First-principles data

Ni3PtFe3 (I4mm, no. 107) was studied in PBEsol+DMFT, where its maximum PM-phase persistent d-shell moment equals 2.361 μ_B and its maximum instantaneous local moment of a d shell equals 2.674 μ_B. A substitutional cadmium impurity at the silver site in silver chromium thiophosphate (AgCrP2S6) (P2/c, no. 13) (1 out of 4) was studied in PBEsol+DMFT (remark: not the ground state), where its maximum PM-phase persistent d-shell moment equals 3.709 μ_B and its maximum instantaneous local moment of a d shell equals 3.846 μ_B. Within PBEsol+DMFT, Al substituting for Ge (site 1 of 2) in Mn3Fe3Ge2 (P-6m2) (1 in 6) is found to have a maximum PM-phase persistent d-shell moment of 2.730 μ_B and a maximum instantaneous local moment of a d shell of 3.139 μ_B. Within PBEsol+DMFT, TiZr8 (P6/mmm) is found to have a maximum PM-phase persistent d-shell moment of 0.247 μ_B, a maximum instantaneous local moment of a d shell of 1.624 μ_B and a quasiparticle mass enhancement 1/Z of 1.061. Within PBEsol+DMFT, Cr2TiNbN4 (P1) is found to have a maximum PM-phase persistent d-shell moment of 2.620 μ_B and a maximum instantaneous local moment of a d shell of 2.898 μ_B. WMoS2Te2 (P2/m) was studied in PBEsol+DMFT, where its maximum PM-phase persistent d-shell moment equals 0.000 μ_B and its maximum instantaneous local moment of a d shell equals 1.751 μ_B. Mn2Co8Al5In (P2/m) was studied in PBEsol+DMFT, where its maximum PM-phase persistent d-shell moment equals 3.360 μ_B and its maximum instantaneous local moment of a d shell equals 3.557 μ_B. MnCu3Al4 (P4/mmm) was studied in PBEsol+DMFT, where its maximum PM-phase persistent d-shell moment equals 2.526 μ_B and its maximum instantaneous local moment of a d shell equals 2.918 μ_B. Ir substituting for Co in CrCoPt2 (P4/mmm) (1 in 8) was studied in PBEsol+DMFT, where its maximum PM-phase persistent d-shell moment equals 3.187 μ_B and its maximum instantaneous local moment of a d shell equals 3.534 μ_B. Within PBEsol+DMFT, the FeLuNO (110) surface (P4/mmm, no. 123) (d_slab = 6.9 Å) is found to have a maximum PM-phase persistent d-shell moment of 3.812 μ_B and a maximum instantaneous local moment of a d shell of 3.843 μ_B. Within PBEsol+DMFT, SrNi2P2 (I4/mmm) is found to have a maximum PM-phase persistent d-shell moment of 0.055 μ_B, a maximum instantaneous local moment of a d shell of 1.002 μ_B and a quasiparticle mass enhancement 1/Z of 1.189. Within PBEsol+DMFT, distrontium cuprate (Sr2CuO3) (Immm, no. 71) is found to have a maximum PM-phase persistent d-shell moment of 0.143 μ_B, a maximum instantaneous local moment of a d shell of 0.759 μ_B and a quasiparticle mass enhancement 1/Z of 1.619. A neutral Si vacancy in Ni7Si (Fm-3m) (32-atom cell) was studied in PBEsol+DMFT, where its maximum PM-phase persistent d-shell moment equals 0.249 μ_B and its maximum instantaneous local moment of a d shell equals 1.044 μ_B. Within PBEsol+DMFT, Mn2FeAl3 (P4/mmm) is found to have a maximum PM-phase persistent d-shell moment of 2.568 μ_B and a maximum instantaneous local moment of a d shell of 2.974 μ_B. Within PBEsol+DMFT, Zn2Co5Fe (I4/mmm, no. 139) is found to have a maximum PM-phase persistent d-shell moment of 2.275 μ_B and a maximum instantaneous local moment of a d shell of 2.585 μ_B. Within PBEsol+DMFT, CoRuTaMg (F-43m, no. 216) is found to have a maximum PM-phase persistent d-shell moment of 0.092 μ_B and a maximum instantaneous local moment of a d shell of 1.403 μ_B. Within PBEsol+DMFT, Cu3FeSe4 (P-43m) is found to have a maximum PM-phase persistent d-shell moment of 2.417 μ_B and a maximum instantaneous local moment of a d shell of 2.740 μ_B. As substituting for Co in B2 CoFe (Pm-3m) (1 in 16) was studied in PBEsol+DMFT, where its maximum PM-phase persistent d-shell moment equals 2.278 μ_B and its maximum instantaneous local moment of a d shell equals 2.595 μ_B. A substitutional indium impurity at the iron site in full-Heusler Fe2MnSi (dopant: In, 25%) was studied in PBEsol+DMFT, where its maximum PM-phase persistent d-shell moment equals 2.685 μ_B and its maximum instantaneous local moment of a d shell equals 3.069 μ_B. Within PBEsol+DMFT, the PdIr8 (110) surface (I4/mmm, no. 139) (d_slab = 11.5 Å) is found to have a maximum PM-phase persistent d-shell moment of 0.044 μ_B, a maximum instantaneous local moment of a d shell of 0.852 μ_B and a quasiparticle mass enhancement 1/Z of 1.006. A substitutional rhenium impurity at the palladium site in orthorhombic palladium diselenide (1 out of 8) was studied in PBEsol+DMFT, where its maximum PM-phase persistent d-shell moment equals 0.095 μ_B and its maximum instantaneous local moment of a d shell equals 0.903 μ_B. Within PBEsol+DMFT, a substitutional cadmium impurity at the germanium site in Fe13Ge3 (Pm-3m, no. 221) (1 out of 6) is found to have a maximum PM-phase persistent d-shell moment of 2.443 μ_B and a maximum instantaneous local moment of a d shell of 2.669 μ_B. Within PBEsol+DMFT, RhSr2H5 (I4mm, no. 107) is found to have a maximum PM-phase persistent d-shell moment of 0.033 μ_B and a maximum instantaneous local moment of a d shell of 1.015 μ_B. A neutral gold vacancy defect (site 4 of 7) in Au14MnGe (Amm2, no. 38) (simulation box of 32 atoms) was studied in PBEsol+DMFT, where its maximum PM-phase persistent d-shell moment equals 3.869 μ_B and its maximum instantaneous local moment of a d shell equals 3.959 μ_B. Within PBEsol+DMFT, a neutral He interstitial in CaNi2RuO6 (R3) (40-atom cell) is found to have a maximum PM-phase persistent d-shell moment of 2.371 μ_B and a maximum instantaneous local moment of a d shell of 2.706 μ_B. Fe substituting for Ti in Ti3Pt (Pm-3n) (1 in 24) was studied in PBEsol+DMFT, where its maximum PM-phase persistent d-shell moment equals 0.499 μ_B and its maximum instantaneous local moment of a d shell equals 1.896 μ_B. VMgO3 (Cmcm, no. 63) was studied in PBEsol+DMFT, where its maximum PM-phase persistent d-shell moment equals 1.014 μ_B and its maximum instantaneous local moment of a d shell equals 1.586 μ_B. A substitutional sulfur impurity at the chlorine site in CrFCl2 (Immm, no. 71) (1 out of 16) was studied in PBEsol+DMFT, where its maximum PM-phase persistent d-shell moment equals 3.008 μ_B and its maximum instantaneous local moment of a d shell equals 3.176 μ_B. Within PBEsol+DMFT, the NiCaCN (100) surface (P4/nmm, no. 129) (d_slab = 5.1 Å) is found to have a maximum PM-phase persistent d-shell moment of 0.035 μ_B, a maximum instantaneous local moment of a d shell of 0.814 μ_B and a quasiparticle mass enhancement 1/Z of 1.025. Within PBEsol+DMFT, TiCsTe2 (C2/c, no. 15) is found to have a maximum PM-phase persistent d-shell moment of 0.790 μ_B and a maximum instantaneous local moment of a d shell of 1.658 μ_B. the GaCo3Sc2 (10-10) surface (P63/mmc, no. 194) (d_slab = 4.3 Å) was studied in PBEsol+DMFT, where its maximum PM-phase persistent d-shell moment equals 1.277 μ_B, its maximum instantaneous local moment of a d shell equals 1.694 μ_B and its quasiparticle mass enhancement 1/Z equals 2.586. Cu2Ca3O5 (Immm, no. 71) was studied in PBEsol+DMFT, where its maximum PM-phase persistent d-shell moment equals 0.508 μ_B, its maximum instantaneous local moment of a d shell equals 0.857 μ_B and its quasiparticle mass enhancement 1/Z equals 4.799.